Computed values

- Ni(tmeda)Cl adsorbed on Ni(111), tmeda: tetramethylethylenediamine: rev-vdW-DF2 (remark: some starts fell apart, so it may be short-lived) shortest bond from adsorbate Ni to surface Ni 2.38 Å, shortest bond from adsorbate Cl to surface Ni 2.22 Å, longest Ni-N bond length within the adsorbate 2.16 Å, longest C-N bond length within the adsorbate 1.49 Å, C-C bond length within the adsorbate 1.51 Å, Ni-Cl bond length within the adsorbate 2.42 Å